palladium nickel silicide (Pd₂NiSi₆) (P3̄m1)
functional: DFT-PBEsol
density of states within about 0.2 eV of the Fermi level: 0.330 states/eV per atom

gold indium iodide (AuInI₄) (I4̄)
functional: DFT-PBEsol
calculated band gap: 1.35 eV

ordered GaP₀.₆Sb₀.₄ (R3m), +0.8% uniaxial strain along [11-20]
functional: DFT-r2SCAN
calculated band gap: 0.00 eV

intermetallic Ti₂Rh (I4/mmm), +0.5% biaxial strain in the (100) plane
functional: DFT-HSE06
volume: 15.2 Å³/atom

Zn₃Cd₃SeTe₅ (P3m1)
functional: DFT-HSE06
volume: 31.1 Å³/atom

TaTiGeSi3 (C2)
functional: DFT-HSE06
density of states within about 0.2 eV of the Fermi level: 0.191 states/eV per atom

ScFClI (R3m)
functional: HSE06+D3(BJ)
lowest optical phonon at the zone centre (negative if imaginary): 99.18 cm⁻¹

Ba₂KAsO₅ (Immm)
functional: DFT-PBEsol
mean electronic relative permittivity: 4.125
long-wavelength refractive index (mean over directions): 2.031

SnPbAuBr7 (P1)
functional: PET-MAD-S 1.6 (machine-learned potential)
volume: 32.2 Å³/atom

Al₆PAs₅ (P4̄m2), at 2 GPa
functional: DFT-r2SCAN
remark: without LO-TO splitting
highest zone-center phonon: 452 cm-1

IF (Cmcm)
functional: r2SCAN+D3(BJ)
highest zone-centre vibration of the computed cell: 464.3 cm⁻¹

Ta2SiGe3 (Cm)
functional: PET-OMAD-S (machine-learned potential)
remark: without LO-TO splitting
highest zone-center phonon: 286 cm-1